DFT results

Si (Fd-3m), Sn on Si's site at the 90° Shockley partial, Burgers vector 1/6⟨112⟩, line along ⟨110⟩, glide plane (111), core structure: glide set, with the double-period reconstruction, one defect per 15.4 Å of line by HSE06 on r2SCAN geometries (remark: the same calculation in r2SCAN missed its lab check) => E$_b$ to the dislocation (q = 0, E$_b$ > 0 attractive) 0.50 eV
SiC (P63mc), interstitial C at the C core of the basal 30° Shockley partial, 4H polytype, Burgers vector 1/3⟨1-100⟩, line along ⟨11-20⟩, glide plane (0001), core structure: glide set, with its core atoms paired along the line, one defect per 12.3 Å of line by r2SCAN (remark: this method missed its lab check in Si; the core shifts or is rebuilt, so it depends on the defects' spacing) => E$_b$ to the dislocation (q = 0, E$_b$ > 0 attractive) 4.77 eV, E$_b$ to the dislocation (q = +2, E$_b$ > 0 attractive) 4.01 eV, E$_b$ to the dislocation (q = +1, E$_b$ > 0 attractive) 4.57 eV
GaAs (F-43m), Si on As's site at the Ga core of the 90° Shockley partial, Burgers vector 1/6⟨112⟩, line along ⟨110⟩, glide plane (111), core structure: glide set, with the double-period reconstruction, one defect per 16.0 Å of line by r2SCAN (remark: this method missed its lab check in Si; includes the potential of a charged line, which depends on the cell) => defect–dislocation interaction energy, attraction counted as positive, Fermi energy 0.21 eV above the valence band edge 0.57 eV, defect–dislocation interaction energy, attraction counted as positive, Fermi energy 0.82 eV above the valence band edge 0.01 eV